Computed values

Calculations on Cs₂TiTeO₆ (Fm3̄m) with r²SCAN yield a density of 6.58 g/cm³, an energy above competing phases of 367 meV/atom and a cohesive energy of 4.26 eV/atom.
With r²SCAN, we obtain for Ni₅Ge₃ (C2/c) a density of 8.77 g/cm³, an energy above competing phases of -4 meV/atom, a cohesive energy of 4.63 eV/atom and a states at Fermi level of 0.56 per eV per atom.
With r²SCAN, we obtain for Cs₄Al₃F₁₃ (P4/mmm) a density of 4.48 g/cm³ and a cohesive energy of 4.80 eV/atom.
With r2SCAN+rVV10, we obtain for PH₅Cl₄ (Cm) a density of 1.71 g/cm³, an energy above competing phases of 11 meV/atom and a cohesive energy of 2.58 eV/atom.
Calculations on FeIrGeAs (P2₁/m) with r²SCAN yield a density of 11.06 g/cm³, an energy above competing phases of 158 meV/atom, a cohesive energy of 4.81 eV/atom and a states at Fermi level of 0.41 per eV per atom.
With r²SCAN, we obtain for NaLiTe (F4̄3m) a density of 3.59 g/cm³, an energy above competing phases of 118 meV/atom and a cohesive energy of 2.70 eV/atom.
With r2SCAN+U, we obtain for Mn₃TiO₆ (R3) a density of 4.84 g/cm³ and an energy above competing phases of 24 meV/atom.
With r²SCAN, we obtain for K₂PtSbAs (Amm2) (treated as non-magnetic) a density of 5.09 g/cm³ and a cohesive energy of 3.15 eV/atom.
With r2SCAN+U, we obtain for K₂WCl₄ (P4/mmm) a density of 3.20 g/cm³ and an energy above competing phases of 139 meV/atom.
With r²SCAN, we obtain for HfF₄ (I4/mmm) a density of 6.39 g/cm³ and a cohesive energy of 5.92 eV/atom. Experimentally, HfF4 (C2/c) has a cohesive energy of 5.97 eV per atom (heats of formation). Experimentally, HfF4 (monoclinic, C2/c) has a density of 7.1 g/cm³ (298 K).
With r²SCAN, we obtain for NaTaF6 (Fm-3m) a density of 3.62 g/cm³, an energy above competing phases of -67 meV/atom and a cohesive energy of 5.26 eV/atom.
With GGA-PBE, we obtain for Li2Y3Al9 (Immm) a density of 3.22 g/cm³, an energy above competing phases of 36 meV/atom, a cohesive energy of 3.71 eV/atom and a states at Fermi level of 0.45 per eV per atom.
Calculations on K₂OsI₆ (P2₁/c) with r2SCAN+rVV10 yield a density of 5.10 g/cm³ and a cohesive energy of 2.83 eV/atom.
With r²SCAN, we obtain for KInS₂ (R3̄m) a density of 3.77 g/cm³, an energy above competing phases of 34 meV/atom and a cohesive energy of 3.42 eV/atom.
With r²SCAN, we obtain for Mn₆FeGaN₂ (Fm3̄m) a density of 6.63 g/cm³, an energy above competing phases of 34 meV/atom, a cohesive energy of 3.97 eV/atom and a states at Fermi level of 0.42 per eV per atom.
Calculations on ScWBe₂B₂ (P3̄m1) with r²SCAN yield a density of 7.25 g/cm³, an energy above competing phases of 189 meV/atom, a cohesive energy of 5.75 eV/atom and a states at Fermi level of 0.30 per eV per atom.
With GGA-PBE, we obtain for Nb4ReOs3 (Im-3m) a density of 14.44 g/cm³, an energy above competing phases of 66 meV/atom, a cohesive energy of 7.79 eV/atom and a states at Fermi level of 0.95 per eV per atom.
Calculations on CsPtF₆ (R3̄m) with r²SCAN yield a density of 4.96 g/cm³, an energy above competing phases of -58 meV/atom and a cohesive energy of 3.40 eV/atom.
Calculations on Cs₂VF₄ (I4/mmm) with r2SCAN+U yield a density of 4.85 g/cm³ and an energy above competing phases of -27 meV/atom.
With r²SCAN, we obtain for HfTaN₂ (P6₃/mmc) a density of 14.21 g/cm³, a cohesive energy of 7.33 eV/atom and a states at Fermi level of 0.298 per eV per atom.
With r2SCAN+D4, we obtain for BiAu₃Se₃ (R3c) a density of 10.02 g/cm³ and an energy above competing phases of 37 meV/atom.
With r2SCAN+U, we obtain for Ba₅Ni₅O₁₄ (P3̄m1) a density of 6.08 g/cm³ and an energy above competing phases of 86 meV/atom.
Calculations on LiCd(OH)₃ (R3c) with r2SCAN+D4 yield a density of 4.13 g/cm³ and an energy above competing phases of 39 meV/atom.
Calculations on KBi₂Cl₇ (P1) with r2SCAN+rVV10 yield a density of 3.83 g/cm³, an energy above competing phases of 51 meV/atom and a cohesive energy of 2.94 eV/atom.